DFT results

NiAu [P4/nmm], (100) surface, 11.3 Å film / DFT (r2SCAN) / magnetic moment: 0.40 μB per atom
HfMnIr<sub>2</sub> [Fm-3m] / v2-sregTM / magnetic moment: 1.23 μB per atom
Rh<sub>3</sub>Sn<sub>7</sub> [Im-3m] / r2SCAN+SOC / density of states within about 0.4 eV of the Fermi level: 0.354 states/eV per atom
AgSn<sub>2</sub> [I4/mmm], neutral tin-site vacancy (VSn), cell size N<sub>atoms</sub> = 27 / hybrid DFT (HSE06) / density of states within about 0.4 eV of the Fermi level: 0.357 states/eV per atom
TiMn<sub>2</sub>S<sub>6</sub> [P-3m1], neutral titanium on the manganese site (TiMn), cell size N<sub>atoms</sub> = 36 / DFT-LDA (remark: doubtful: the moment doesn't fit the electron count, so bands are partly filled on this k-mesh) / computed gap between filled and empty levels: 0.000 eV
CuAl4 [R-3m], (10-11) surface, 12.1 Å film / MS-PBEl / work function: 4.18 eV
IrCuO4 [I41md], neutral Ir vacancy, 24-atom cell, from the pure elements / DFT (PBEsol) / formation energy: 7.12 eV
Mg<sub>2</sub>Cu<sub>3</sub>Ga [P6<sub>3</sub>/mmc], tin on the gallium site (SnGa), 1-in-6 replacement / DFT (PBEsol) / density of states within about 0.4 eV of the Fermi level: 0.261 states/eV per atom
Sc<sub>2</sub>SbSe [P-6m2], (11-20)-oriented surface, 5.9 Å thick / DFT (r2SCAN) / surface energy: 1.05 J/m²
B2 PdAl, lead on the aluminum site (PbAl), 1-in-16 replacement / DFT (PBEsol) / density of states within about 0.4 eV of the Fermi level: 0.341 states/eV per atom
Y<sub>2</sub>ScZn [P4mm], (110)-oriented surface, 7.3 Å thick / hybrid DFT (HSE06) (remark: doubtful: it includes the strain energy of another functional's geometry) / surface energy: 1.08 J/m²
PtCuAl [F-43m], (110)-oriented surface, 10.2 Å thick / vdW-DF-cx / density of states within about 0.2 eV of the Fermi level: 0.357 states/eV per atom